rev-vdW-DF2 run on hexagonal LaRu2Zn3 (space group P6/mmm) finished: density of electronic states g(E) within roughly 0.2 eV on either side of the Fermi level = 0.792 states/eV per atom
TM run on orthorhombic Ir3MoRu3W (space group Amm2) finished: density of electronic states g(E) within roughly 0.2 eV on either side of the Fermi level = 0.520 states/eV per atom
hybrid DFT (HSE06) run on Sr2PtPd3 (space group R-3m) finished: density of electronic states g(E) within roughly 0.2 eV on either side of the Fermi level = 0.301 states/eV per atom
DFT-PBEsol run on trigonal AlAsGa2N2 (space group P3m1) finished: density of electronic states g(E) within roughly 0.2 eV on either side of the Fermi level = 0.155 states/eV per atom, arithmetic mean of the Voigt and Reuss shear moduli = 49.72 GPa, polycrystalline Young's modulus (Hill) = 130.9 GPa, c11 = 194.7 GPa, c12 = 57.15 GPa, c13 = 82.37 GPa
OFR2 run on A15 trichromium silicide finished: density of electronic states g(E) within roughly 0.2 eV on either side of the Fermi level = 0.672 states/eV per atom
WC run on tetragonal CHgNiRh2 (space group P4/mmm) finished: density of electronic states g(E) within roughly 0.2 eV on either side of the Fermi level = 0.308 states/eV per atom
AM05 run on cubic CrGaMn2 (space group Fm-3m) (remark: doubtful) finished: density of electronic states g(E) within roughly 0.2 eV on either side of the Fermi level = 0.801 states/eV per atom, average band velocity magnitude at E_F = 2.246 10⁵ m/s, spin polarisation in the vicinity of the Fermi level = -69.20 %, largest local magnetic moment (spin contribution) = 0.893 μB
DFT (LDA) run on tetragonal Pt2ScSn (space group I4/mmm) finished: density of electronic states g(E) within roughly 0.2 eV on either side of the Fermi level = 0.516 states/eV per atom, average band velocity magnitude at E_F = 6.206 10⁵ m/s